Computed values

Formula; Space group; Method; Shear modulus [GPa]; Young's modulus [GPa]; Poisson ratio; Density [g/cm³]; Hydrostatic bulk modulus [GPa]; Universal anisotropy index
K4SnTe2Se2; Pnma; r2SCAN+rVV10; 8.2; 20.8; 0.27; 3.46; 14.5; 1.1
magnesium palladium arsenide MgPd5As; P4/mmm; r2SCAN; 58.2; 155; 0.33; 9.52; 149; 0.36